Calculated properties

[GGA-PBEsol] tetragonal Ba2 Co1 Ni1 Se4 in P4mm, #99: density of states within about 0.2 eV of the Fermi level = 0.600 states/eV per atom, largest spin moment on one atom = 0.000 μB